Formula & Symmetry & System & Method & Remark & Result \\
\hline
tetragonal CaCdYZn & P4mm, no. 99 & - & PET-OMat-S (machine-learned potential) & - & formation energy -0.34 eV per atom \\
rhombohedral Al₂GaAs₃ & R3, no. 146 & constrained to the Al₂GaP₃ lattice & optB88-vdW & - & theoretical band gap 1.43 eV \\
hexagonal ZrZnIn & P6₃/mmc, no. 194 & - & HISS & - & theoretical band gap 0.00 eV \\
monoclinic Bi₄SSeTe₄ & Pm, no. 6 & - & r2SCAN+D3(BJ) & without LO-TO splitting & highest zone-center phonon frequency 203 cm⁻¹ \\
orthorhombic V₃WSi₂ & Fmm2, no. 42 & - & LDA & - & density of states within about 0.2 eV of the Fermi level 1.050 states/eV per atom \\
tetragonal MgHg₄STe₄ & I-4m2, no. 119 & pressurized to 1.5 GPa & PET-OMat-S (machine-learned potential) & - & volume 33.0 Å³ per atom \\
ScZrTi2Sb2 & I4mm & - & LAK & doubtful: it includes the strain energy of another functional's geometry & formation energy -0.63 eV per atom \\
NaGaO2 & I-42d & - & PBEsol & - & formation energy -1.93 eV per atom \\
Cu3VSSe3 & R3m & - & PBEsol & without LO-TO splitting & highest zone-center phonon frequency 427 cm⁻¹ \\
rhombohedral Zn₂SnSiO₆ & R3, no. 146 & - & r2SCAN+D3(BJ)-ATM & - & hole mass (harmonic mean over directions) 2.436 m_e \\
tetragonal platinum(II) sulfide & P4₂/m, no. 84 & (001)-plane biaxial strain: +1.5% & GFN1-xTB (tight binding) & without LO-TO splitting & highest zone-center phonon frequency 366 cm⁻¹ \\
cubic Sc₂AlGa & Fm-3m, no. 225 & - & PBEsol & - & theoretical band gap 0.00 eV \\
Pb2AlNbO6 & Pmm2 & - & HSE06 & - & formation energy -2.21 eV per atom \\
orthorhombic BaBiS₃ & Imma, no. 74 & - & r2SCAN & - & lowest optical phonon at the zone centre (negative if imaginary) -48.45 cm⁻¹ \\
CuPt3Al8 & Pm-3m & - & EAM (force field) & without LO-TO splitting & highest zone-center phonon frequency 308 cm⁻¹ \\
cubic Zr₄GeSn₃ & P-43m, no. 215 & - & HSE06 & - & volume 33.6 Å³ per atom \\
Ca3Sb2S4Te2 & R-3m & +0.75% biaxial strain in the (0001) plane & MACE-MPA-0+D3(BJ) (machine-learned potential) & - & volume 26.1 Å³ per atom \\
LaCoNiAs2 & I-4m2 & - & r2SCAN & doubtful: it relaxed to a cell whose proportions differ from the given one's by over 8% & net magnetic moment 0.36 μB per atom \\
CsNaMg2SbAs & Imm2 & - & r2SCAN & - & mean electron effective mass 0.18 electron masses \\
TiNbMn4 & F-43m & - & PBEsol & - & volume 12.5 Å³ per atom \\
AlB3As4 & Cm & - & PET-OMat-S (machine-learned potential) & - & volume 16.2 Å³ per atom \\
orthorhombic HfTi₂GeO₈ & Pmmm, no. 47 & - & r2SCAN+rVV10 & - & formation energy -3.05 eV per atom \\
trigonal TiSnTaSe₆ & P3m1, no. 156 & - & rVV10 & - & bulk modulus 38 GPa \\
monoclinic Sn₄PbGeSi₂ & Cm, no. 8 & (001)-plane biaxial strain: +1.5% & HSEsol & - & density of states within about 0.2 eV of the Fermi level 0.041 states/eV per atom; energy relative to the unstrained cell 3.788 meV/atom; mean in-plane stress, positive in tension 1.386 GPa \\